FeSi$_2$O$_6$ (space group No. 5) by r2SCAN+U => K$_0$ 33 GPa
MnIrGa (space group No. 194) by r²SCAN => ρ$_{calc}$ 12.19 g/cm^3, energy relative to the most stable decomposition products 23 meV per atom, energy of cohesion 4.84 eV/atom, total DOS at the Fermi energy 0.41 per eV per atom
BaIr$_5$B$_3$ (space group No. 5) by r²SCAN => cell volume per atom 15.3 Å³ per atom
Zn$_2$AuSbO$_6$ (space group No. 73) by r2SCAN+rVV10 => magnetization M 0.00 μB per atom
(20$\bar{2}$1)-oriented Ti$_2$V surface (space group No. 164) by r2SCAN+D4 => surface formation energy 2.00 J/m²
SrMnGa$_2$O$_6$ (space group No. 14) by r2SCAN+U (remark: the magnetic order is undecided) => maximum local magnetic moment 2.65 Bohr magnetons, magnetic polarization J 0.00 T, energy of the lowest non-ferromagnetic order relative to the ferromagnetic state 0.0 meV per magnetic atom
Mo$_2$SiO$_5$ (space group No. 14) by r²SCAN => magnetization M 0.00 μB per atom
Sr$_2$IrO$_5$ (space group No. 14) by r²SCAN => maximum local magnetic moment 1.04 Bohr magnetons, magnetic polarization J 0.00 T, energy of the lowest non-ferromagnetic order relative to the ferromagnetic state -32 meV per magnetic atom
strontium carbide (space group No. 64) by r2SCAN+rVV10 => formation energy from the elements -0.14 eV/atom; vs experiment: SrC2 (tetragonal, I4/mmm): formation enthalpy = -84.5 kJ/mol (298 K)
Gd4Mo4O11 (space group Pbam) by r2SCAN+U => formation energy from the elements -2.78 eV/atom
Mn$_7$Fe$_{16}$O$_{32}$ (space group No. 2) by r2SCAN+U => ρ$_{calc}$ 4.85 g/cm^3
(001)-oriented TaSiAs surface (space group No. 129) by r²SCAN => work function Φ 5.21 eV
Co$_{12}$Rh$_3$Pt (space group No. 160) by r²SCAN => cell volume per atom 11.8 Å³ per atom
Sr$_4$O$_3$ (space group No. 194) by r²SCAN => cell volume per atom 21.2 Å³ per atom
Hf6Ge (space group Cm), no spin by r²SCAN => formation energy from the elements -0.21 eV/atom
(01$\bar{1}$6)-oriented Nb$_2$W$_3$Mo$_4$ surface (space group No. 164) by r²SCAN => work function Φ 4.00 eV
Cs$_3$Fe$_2$Br$_9$ (space group No. 167) by r²SCAN => shear modulus G 7 GPa, Young's modulus 17 GPa
NiMn$_2$O$_6$ (space group No. 162) by r2SCAN+U+rVV10 => cell volume per atom 10.2 Å³ per atom
vacancy-ordered double perovskite cesium hexabromostannate by HSE06 => computed lowest direct bandgap 2.36 eV
Pd$_3$Te$_2$ (space group No. 63) by r²SCAN => shear modulus G 27 GPa, Young's modulus 76 GPa
Au$_2$SnO$_4$ (space group No. 10) by r2SCAN+rVV10 => formation energy from the elements -0.77 eV/atom
cesium oxide (space group No. 136) by r²SCAN => ρ$_{calc}$ 4.42 g/cm^3, energy relative to the most stable decomposition products 83 meV per atom, energy of cohesion 2.43 eV/atom; vs experiment: Cs2O (R-3m): density = 4.65 g/cm³, cohesive energy = 173 kcal/mol (atomization energy per formula unit)
BaCdAs$_2$ (space group No. 44) by HSEsol => computed lowest direct bandgap 0.52 eV, computed E$_{gap}$ with SO coupling 0.15 eV, ρ$_{calc}$ 6.26 g/cm^3, energy relative to the most stable decomposition products 44 meV per atom
α-ferric oxide (space group No. 167) by r2SCAN+U => largest altermagnetic splitting between spin-up and spin-down bands 0.42 eV, energy by which the lowest altermagnetic ordering is favored over its best non-AM competitor 69.9 meV per magnetic atom
Ni$_2$Pd$_9$InSe$_2$ (space group No. 123) by r²SCAN (remark: the magnetic order is undecided) => magnetization M 0.17 μB per atom
GdInO$_2$ (space group No. 2) by r²SCAN => cell volume per atom 16.5 Å³ per atom
NpPd$_2$Sb (space group No. 62) by r2SCAN+rVV10 (remark: the magnetic order is undecided) => maximum local magnetic moment 3.59 Bohr magnetons, magnetic polarization J 0.00 T, spin polarization ratio at the Fermi energy (absolute value) 0.00 %, energy of the lowest non-ferromagnetic order relative to the ferromagnetic state -2 meV per magnetic atom
Cr$_2$Ga$_2$C (space group No. 194) by r²SCAN => maximum local magnetic moment 1.16 Bohr magnetons, magnetic polarization J 0.00 T, spin polarization ratio at the Fermi energy (absolute value) 0.00 %, energy of the lowest non-ferromagnetic order relative to the ferromagnetic state -52 meV per magnetic atom
ZnGa2As2 (space group P3m1) by r2SCAN+rVV10 => ρ$_{calc}$ 5.55 g/cm^3, energy relative to the most stable decomposition products 32 meV per atom, energy of cohesion 3.09 eV/atom, total DOS at the Fermi energy 0.05 per eV per atom
Lu$_2$Cu$_2$O$_5$ (space group No. 33) by r2SCAN+U => K$_0$ 139 GPa
SrBiMn$_2$ScO$_3$ (space group No. 107) by r²SCAN => energy by which the lowest altermagnetic ordering is favored over its best non-AM competitor -2.9 meV per magnetic atom
BaGa$_2$TiO$_6$ (space group No. 160) by r²SCAN => cell volume per atom 11.5 Å³ per atom